Computed values

orthorhombic Ca2Ni7P4 (space group Pmn21) by DFT (r2SCAN) → lowest plasmon frequency 17.93 eV, spectral width of the hyperbolic regime 0.00 eV
orthorhombic La2AuAl3 (space group Fmmm) by DFT (r2SCAN) → gold electric field gradient (Vzz) 45.8 ×10²¹ V/m², ηQ(Au) 0.01, size of the Au NMR quadrupolar coupling CQ 605 MHz, highest nuclear quadrupole resonance frequency of gold 303 MHz
orthorhombic Sr6Al2Bi (space group Immm) by DFT (r2SCAN) → electron population outside the atomic regions per formula unit 0.43
Ta2MnRh9 (space group P4/mmm) by r2SCAN + SOC → local orbital moment on Ta for spin quantisation along the c axis 0.001 μ_B, local orbital moment on Mn for spin quantisation along the c axis 0.026 μ_B, orbital moment per Ta atom (M ∥ a) 0.002 μ_B, orbital moment per Mn atom (M ∥ a) 0.027 μ_B
M-type LuTaO4 (space group C2/c), Ta_Lu by r2SCAN with HSE06 band edges → (0/1-) acceptor level below the conduction band 0.53 eV
Zr3Si2/CdZnTe2 (001) Schottky contact by r2SCAN with HSE06 band edges (remark: this method failed its lab check) → Schottky barrier height for electrons 0.84 eV, Schottky barrier height for holes 0.64 eV
monoclinic Ba3SnP3 (space group P21/c) by HSE06 + SOC → intrinsic electrical conductivity in the most conductive direction divided by the relaxation time at 600 K 2.3e-05 ×10¹⁸ per Ω m s, intrinsic conductivity per relaxation time σ/τ at 600 K along the second most conductive axis 1.2e-05 ×10¹⁸ per Ω m s, σ/τ (no doping, third principal direction, T = 600 K) 4.6e-06 ×10¹⁸ per Ω m s
Cs2IrI2Cl4 (space group I4/mmm) by r2SCAN+rVV10 → Fermi-level density of states g(EF) in the presence of SOC 0.16 per eV per atom
trigonal BaSr2Te3 (space group P-3m1) by HSE06 + SOC → intrinsic Seebeck coefficient at 900 K with DOS scattering -235 μV K⁻¹
tetragonal BaSr2CaSb2O (space group I4mm) by r2SCAN+rVV10 and r2SCAN → effective mass of the hole polaron 0.48 m_0
tetragonal Pd5Ag4Au (space group P4/mmm) by DFT (r2SCAN) → gold electric field gradient (Vzz) -1.05 ×10²¹ V/m², ηQ(Au) 0.00, size of the Au NMR quadrupolar coupling CQ 13.9 MHz, highest nuclear quadrupole resonance frequency of gold 6.93 MHz
orthorhombic V12Si3P (space group Pmmm) by DFT (r2SCAN) → stiffness matrix element C11 350 GPa, stiffness matrix element C12 138 GPa, stiffness matrix element C13 138 GPa, stiffness matrix element C22 352 GPa, stiffness matrix element C23 138 GPa, stiffness matrix element C33 355 GPa